First-principles data

RPBE at r²SCAN's lattice run on diamond cubic Si (Fd3̄m, no. 227), nearest-neighbor Feᵢ–B_{Si} pair, +1 charge state, slightly distorted from C3v to Cs finished: average distance between the defect B and its 4 neighbouring Si atoms in a supercell of 64 lattice sites sampled at a single k-point = 2.126 Å